DFT results

Within r2SCAN meta-GGA, an O atom (bonded to 1 In and 2 Ga; 2.92 Å from the defect) at an O vacancy (charge 0; the missing O was bonded to 1 Ga and 2 Zn; nearest metals Ga at 1.5 Å, Zn at 1.6 Å, Zn at 2.0 Å, Zn at 3.5 Å and Zn at 3.6 Å) in amorphous In-Ga-Zn oxide (In:Ga:Zn = 1:1:2) (remark: such values missed their lab check; a learned potential made the glass) is found to have a quadrupole coupling C_Q of ¹⁷O of 6.06 MHz and a field-gradient asymmetry η of 0.42. The reaction HfCpCl3 → HfCl3* + C5H5* (HfCpCl3 = trichloro(cyclopentadienyl)hafnium) at a full inhibitor layer of aniline (bound by aniline → C6H6N* + ½ H2; 5.4 per nm²) on clean Cu(111) surface (simulation cell cross-section 1.48 nm²) was studied in rev-vdW-DF2//r2SCAN+rVV10 (remark: not checked against measurements; a surface atom is drawn up, over an unknown barrier; from a constrained structure, not a true saddle), where its transition-state energy (relative to the separated reactants) equals 2.82 eV, its activation barrier (from the adsorbed state) equals 3.24 eV and its shift of the transition-state energy by the inhibitor (inhibited less uninhibited surface, each at its best site) equals 2.51 eV. An O atom (bonded to 2 In and 2 Ga; 3.30 Å from the defect) at an O vacancy holding one H (charge +1; as H on metal; the missing O was bonded to 1 In, 1 Ga and 2 Zn; nearest metals Ga at 2.0 Å, Zn at 2.2 Å, Zn at 2.4 Å, In at 3.0 Å and Ga at 3.1 Å) in a-InGaZnO4 was studied in r2SCAN meta-GGA (remark: not checked against measurements; a learned potential made the glass; without the cell's charged background, about 0.2 eV higher per unit of positive charge; with the core hole its sign may differ), where its initial-state O 1s binding-energy shift (relative to its element's mean in the defect-free film) equals 0.02 eV and its initial-state O 1s binding-energy shift (relative to the same atom without the defect) equals 0.19 eV. zinc blende AlN with Cr on 50% of the cation sites (stress-free, one quasi-random Al24Cr24N48 cell) was studied in DFT (PBEsol) (remark: not checked against measurements; an electronic state is unsure; a structure has almost no gap, so the k-mesh may be too coarse; sensitive to the k-mesh or electronic state), where its energy relative to the wurtzite phase equals -81.1 meV per formula unit. The reaction C4H12NOSi* + H* → C4H13NOSi at a full inhibitor layer of bis(dimethylamino)dimethylsilane (bound by SiMe2(NMe2)2 + H* → SiC4H12N* + C2H7N; 1.8 per nm²) on amorphous Al2O3 with 7.2 OH per nm² (1.11 nm² cell) was studied in r2SCAN+rVV10 (remark: one patch of a glass that a learned potential made; the slab has a lower form), where its Bader charge of the reacting Al atom at the transition state equals 2.59 e and its Bader charge of the reacting H atom at the transition state equals 0.64 e. An As-on-O substitution in monoclinic hafnium oxide (charge 0, spin 1/2, on the O site with 3 Hf at a mean 2.08 Å, about C1 symmetry, nucleus: Hf with 6 O at 2.06 to 2.28 Å and 1 As at 2.50 Å, 2.5 Å from the atom with the most spin) was studied in HSE06 hybrid DFT (remark: this charge is never the stable one), where its net spin on the atom (in its Voronoi cell) equals 0.069 electrons, its net s spin on the atom (in its PAW sphere) equals 0.002 electrons, its net p spin on the atom (in its PAW sphere) equals 0.005 electrons and its net d spin on the atom (in its PAW sphere) equals 0.044 electrons. An O atom (bonded to 3 Ga at 1.85 to 2.09 Å) in a-Ga2O3 (pristine, quenched model 1) was studied in r2SCAN meta-GGA (remark: such values missed their lab check; a learned potential made the glass), where its quadrupole coupling C_Q of ¹⁷O equals 5.02 MHz and its field-gradient asymmetry η equals 0.42. MoOCl4 adsorbed on a full inhibitor layer of aniline (bound by aniline → C6H6N* + ½ H2; 2.0 per nm²) on bare W(110) (1.48 nm² cell, gas at 10 Pa) was studied in transition-state theory on rev-vdW-DF2//r2SCAN+rVV10 (remark: not checked against measurements; with estimated vibrations), where its log10 of the equilibrium fractional coverage by the intact molecule, ignoring reactions (400 °C) equals 0.0.